At the PBE level, triclinic Al$_3$Ga$_2$InAs$_3$P$_3$ [P1] (remark: doubtful: it includes the strain energy of another functional's geometry) shows an alloy formation enthalpy from the P1 parent compounds InGa$_2$Al$_3$As$_6$ and InGa$_2$Al$_3$P$_6$ of 7.656 meV/atom.